Q: What does PBE give for the (100) Ge1 Si5 surface [Imm2] (5.8 Å film with H-terminated surfaces)?
A: The valence band maximum below the vacuum level is 4.70 eV.

Task: estimate the rSCAN result for As1 B6 P2 Sb3 [P31m].
Answer: V/N 15.1 Å3/atom

Task: estimate the PBE result for the (100) As2 K2 Ni1 surface [Cmcm] (6.4 Å slab) (remark: doubtful: it includes the strain energy of another functional's geometry).
Answer: surface energy 0.31 J m⁻²

Q: What does PBE give for InAlCTe [R3m]?
A: The density of states N(E) averaged over approximately EF ± 0.2 eV is 0.286 states/eV per atom and the average electron speed at the Fermi level is 6.920 10⁵ m/s.

Q: What does revTPSS give for a neutral Hf monovacancy (V_{Hf}) in Hf1 O4 Ti1 [Pmma] (24-site supercell)?
A: The net magnetic moment of the simulation cell (spin only) is 2 μB and the max. atomic spin moment ms is 0.385 μB.

Task: estimate the SevenNet-0 (machine-learned potential) result for As2 La1 Pd2 [Fmmm].
Answer: V/N 20.0 Å3/atom

Task: estimate the PBE result for C6 Sr1 Ta3 [R3m].
Answer: ΔHf 0.12 eV atom⁻¹

Q: What does r²SCAN+D4 give for a neutral In monovacancy (V_{In}) (site 1 of 3) in As2 Ga1 In1 [P3m1] (pure-element reservoirs, 48-atom supercell) (remark: doubtful: it includes the strain energy of another functional's geometry)?
A: The formation enthalpy is 3.29 eV.

Q: What does MS2 give for Cd1 Mg1 O3 Zn1 [Cm] (biaxially strained by +1% in the (11-20) plane)?
A: The calculated maximum gap around the Fermi energy is 1.121 eV and the calculated gap between the highest occupied and lowest unoccupied levels is 1.121 eV.

Q: What does LDA give for a Nb atom occupying a W lattice site (Nb_{W}) in tungstia [Pmmn] (doped at 1 in 8, biaxially strained by -1% in the (100) plane) (remark: doubtful)?
A: The net magnetic moment of the simulation cell (spin only) is 0.004 μB and the max. atomic spin moment ms is 0.002 μB.

Task: estimate the r2SCAN result for a sheet of Al4Te2SeS.
Answer: electron band mass 0.45 m_0

Q: What does PBEsol give for the (10-10) 2H-aluminium nitride surface (8.1 Å slab)?
A: The surface energy is 2.29 J m⁻².

Task: estimate the HSE06+D3(BJ) result for Mg4Se3Te [Cm].
Answer: calculated min. direct gap 2.950 eV

Task: estimate the PBEsol result for SnGe2N4 [Pm].
Answer: electron band mass 0.19 m_0

Q: What does r2SCAN give for tetragonal tungsten silicide [I4/mmm]?
A: The density of states N(E) averaged over approximately EF ± 0.2 eV is 0.069 states/eV per atom.

Q: What does BLYP give for a neutral S-on-Pb antisite in galena (PbS) [Fm-3m] (32-atom cell, Pb-rich) (remark: doubtful: it includes the strain energy of another functional's geometry)?
A: The formation enthalpy is 3.95 eV.

Q: What does PBEsol give for a Zn atom occupying a Ga lattice site (Zn_{Ga}) (next to 4 Sb) in Ga4 In2 P3 Sb3 [Pmm2] (1 out of 8)?
A: The density of states N(E) averaged over approximately EF ± 0.4 eV is 0.112 states/eV per atom.

Task: estimate the PBE result for neutral H at an interstitial site (H_{i}) in S3 Se1 W2 [P3m1] (24-site supercell).
Answer: calculated maximum gap around the Fermi energy 0.444 eV and calculated gap between the highest occupied and lowest unoccupied levels 0.000 eV

Task: estimate the PBE result for neutral Co on the Si site (Co_{Si}) (next to 4 Ni) in Co1 Ni2 Si6 [P-3m1] (36-site supercell).
Answer: average outward movement of the atoms coordinating the defect site 0.105 Å and maximum atomic displacement in the host lattice 0.156 Å

Q: What does PBE give for a freestanding sheet of Mo1 S5 Te1 W2 [Cm] (2-layer stack) (remark: doubtful)?
A: The valence band maximum below the vacuum level is 5.54 eV.

Q: What does PBE give for the (11-20) surface of Mg2Sn2As3 [R3m] (8.1 Å film)?
A: The valence band maximum below the vacuum level is 4.31 eV.

Q: What does r2SCAN give for Bi substituting for Sn (next to 2 C and 2 Ge) in SnSi2CGe2 [P1] (1 in 6)?
A: The substitution energy is 0.18 eV.

Task: estimate the PBE result for CSi3 [P3m1].
Answer: lattice parameter a 3.415 Å, lattice parameter c 5.910 Å, density 2.678 g/cc, average nearest-neighbor distance 2.038 Å and shortest interatomic distance d_min 1.930 Å

Q: What does PBE+D3(BJ) give for the (010) Al1 B2 Ga1 N4 surface [Cm] (4.2 Å slab)?
A: The valence band maximum below the vacuum level is 5.46 eV.